Computed values

Task: estimate the PET-MAD-S 1.6 (machine-learned potential) result for tetragonal ordered Hf0.5Ti0.5Al [P4/mmm, no. 123].
Answer: bulk modulus 115 GPa

Q: What does MACE-MPA-0 (machine-learned potential) give for tetragonal Zr3ScAu4 [I4mm, no. 107]?
A: The bulk modulus is 117 GPa.

Task: estimate the DFT-PBEsol result for Cd2HgZn3S6 [P3m1].
Answer: bulk modulus 67 GPa

Task: estimate the vdW-DF2 result for GeSi4C4Sn [I-4].
Answer: bulk modulus 130 GPa

Q: What does DFT (r2SCAN) give for cubic Zr3In [Pm-3n, no. 223]?
A: The bulk modulus is 101 GPa.

Q: What does HSE12s give for rhombohedral CaZrBi2 [R-3m, no. 166]?
A: The bulk modulus is 53 GPa.

Task: estimate the DFT-PBEsol result for Sc3Pd2Zn [P4/mmm].
Answer: bulk modulus 107 GPa

Task: estimate the vdW-DF2 result for tetragonal Zr2Ge [P4/nmm, no. 129].
Answer: bulk modulus 100 GPa